{"formula": "the reaction CH2CHCC* → CHCHCC* + H* on Mo/N-terminated β-Mo2N(001)", "xc": "rev-vdW-DF2", "remark": "this method missed its lab check; the program warned about an electronic state", "activation energy from the adsorbed reactant [eV]": 0.54}
{"formula": "reaction Mo((CH3)3CN)2(CH3)Cl* → Mo((CH3)3CN)2Cl* + CH3* on Mo(110)", "xc": "r2SCAN+rVV10//rev-vdW-DF2", "remark": "the same calculation in rev-vdW-DF2 missed its lab check; a ligand is bound by another atom than usual; further bonds break past the saddle", "activation energy from the adsorbed reactant [eV]": 0.21}
{"formula": "the reaction CHCHCHCHCHC* → CHCCHCHCHC* + H* on Ru/Si-terminated CsCl-type RuSi(110)", "xc": "RPBE//rev-vdW-DF2", "remark": "the barrier may be too low, as DFT didn't follow the whole path", "activation energy from the adsorbed reactant [eV]": 0.80}
{"formula": "splitting of chemisorbed CH2NH into adsorbed CHNH and a hydrogen adatom on Si-terminated NiSi2(111)", "xc": "RPBE//rev-vdW-DF2", "activation energy from the adsorbed reactant [eV]": 0.97, "apparent activation energy relative to the gas-phase reactant [eV]": 0.17}
{"formula": "elementary step CH2C(C)CCCH* + * → CH2C(C)C* + CHC* on Ru(10-15)", "xc": "RPBE//rev-vdW-DF2", "activation energy from the adsorbed reactant [eV]": 1.17}
{"formula": "the reaction TaF2* → TaF* + F* on Si-terminated TaSi2(10-12)", "xc": "r2SCAN+rVV10//rev-vdW-DF2", "remark": "the same calculation in rev-vdW-DF2 missed its lab check", "activation energy from the adsorbed reactant [eV]": 0.22}
{"formula": "SiICH3(ads) → CH3(ads) + SiI(ads) on NbSi2(10-12) with Si termination", "xc": "rev-vdW-DF2", "remark": "this method missed its lab check; the surface itself rearranges", "activation energy from the adsorbed reactant [eV]": 1.13}
{"formula": "reaction Al(CH3)3* → Al(CH3)2* + CH3* on Al-terminated RuAl(100) precovered with 2.5 acac per nm²", "case": "1.61 nm² cell, acac: acetylacetonate", "xc": "RPBE//rev-vdW-DF2", "remark": "the reactant is unbound in this method, so this means little", "activation energy from the adsorbed reactant [eV]": 1.62}
{"formula": "the reaction SiCl3* → SiCl2* + Cl* on W(110)", "xc": "RPBE//rev-vdW-DF2", "activation energy from the adsorbed reactant [eV]": 0.12}
{"formula": "the reaction Al(CH3CH(CH3)O)(N(CH3)2)* → Al(CH3CH(CH3)O)* + N(CH3)2* on Al-terminated Al3Ti(110)", "xc": "optB88-vdW//rev-vdW-DF2", "remark": "the same calculation in rev-vdW-DF2 missed its lab check", "activation energy from the adsorbed reactant [eV]": 1.11}
{"formula": "*CH3NCCH → *CH2NCCH + *H on the Al/Co-terminated CoAl(110) facet", "xc": "RPBE//rev-vdW-DF2", "activation energy from the adsorbed reactant [eV]": 0.69}
{"formula": "CCO(ads) → CO(ads) + C(ads) on Rh(211)", "xc": "RPBE//rev-vdW-DF2", "activation energy from the adsorbed reactant [eV]": 0.44}
{"formula": "Ir(CH2CHCH)* dissociation to Ir* + CH2CHCH* over Al/Ir-terminated IrAl(110)", "xc": "optB88-vdW//rev-vdW-DF2", "remark": "the same calculation in rev-vdW-DF2 missed its lab check", "activation energy from the adsorbed reactant [eV]": 1.24}
{"formula": "SiCl2I2* dissociation to SiClI2* and Cl* on Mo/Si-terminated t-MoSi2(110)", "xc": "optB88-vdW//rev-vdW-DF2", "remark": "the same calculation in rev-vdW-DF2 missed its lab check", "activation energy from the adsorbed reactant [eV]": 0.29, "apparent activation energy relative to the gas-phase reactant [eV]": -2.50}
{"formula": "elementary step CH2CO* + * → CH2* + CO* on Ir(211)", "xc": "RPBE//rev-vdW-DF2", "remark": "the saddle is mainly another motion than the bond's breaking", "activation energy from the adsorbed reactant [eV]": 0.02, "apparent activation energy relative to the gas-phase reactant [eV]": -1.53}
{"formula": "reaction Hf(N(CH3)2)2* → Hf(CH3NCH2)(N(CH3)2)* + H* on Si-terminated HfSi(210) (axes b < c < a)", "xc": "rev-vdW-DF2", "remark": "this method missed its lab check; the barrier may be too low, as DFT didn't follow the whole path", "activation energy from the adsorbed reactant [eV]": 0.65}
{"formula": "reaction Co(tmeda)* → Co(CH3N(CH3)CH2CHN(CH3)CH3)* + H* on Si-terminated CoSi2(111)", "case": "tmeda: tetramethylethylenediamine", "xc": "rev-vdW-DF2", "remark": "this method missed its lab check; the barrier may be too low, as DFT didn't follow the whole path", "activation energy from the adsorbed reactant [eV]": 0.88}
{"formula": "reaction dmap* → CH3CHCH2N(CH3)CH3* + O* on Ni/Si-terminated NiSi(111)", "case": "dmap: 1-dimethylamino-2-propoxide", "xc": "optB88-vdW//rev-vdW-DF2", "remark": "the same calculation in rev-vdW-DF2 missed its lab check; further bonds break past the saddle", "activation energy from the adsorbed reactant [eV]": 1.06}
{"formula": "the reaction CH3CH(CH3)NC(CH3)NC(CH3)2O* → CH3CH(CH3)NC(CH3)NC(CH3)CH3* + O* on Cu(111)", "xc": "optB88-vdW//rev-vdW-DF2", "remark": "the same calculation in rev-vdW-DF2 missed its lab check; the top lies below the separated reactants or products", "activation energy from the adsorbed reactant [eV]": 0.83}
{"formula": "reaction cyclo[CH(SiI)CHCHCHCH]* → (Cp)* + SiI* on Sc/Si-terminated ScSi(010) (axes c < a < b)", "xc": "RPBE//rev-vdW-DF2", "remark": "the path may rise further; a lower path, on which other bonds change too, may exist; the barrier may be far too high, as the path may not begin at the reactant's lowest pose; only an estimate, as no saddle converged", "activation energy from the adsorbed reactant [eV]": 1.43}
{"formula": "dissociation of adsorbed CFO into adsorbed CO and F on Co(0001)", "xc": "rev-vdW-DF2", "remark": "this method missed its lab check", "activation energy from the adsorbed reactant [eV]": 0.24}
{"formula": "the reaction CH3CH(CH3)NCHCNCH(CH3)CH3* → CH3CH(CH3)NCCHNC(CH3)CH3* + H* on Co/Si-terminated CoSi(100)", "xc": "rev-vdW-DF2", "remark": "this method missed its lab check", "activation energy from the adsorbed reactant [eV]": 0.86}
{"formula": "splitting of chemisorbed CH3N into adsorbed CH3 and a nitrogen adatom on Al-terminated Al3Ta(110)", "xc": "RPBE//rev-vdW-DF2", "activation energy from the adsorbed reactant [eV]": 2.03}
{"formula": "surface reaction Ti(NH2)(HI)I_ads → Ti(NH2)I_ads + HI_ads at the N/Ti-terminated (100) surface of TiN", "xc": "RPBE//rev-vdW-DF2", "remark": "the top lies below the separated reactants or products", "activation energy from the adsorbed reactant [eV]": 0.13}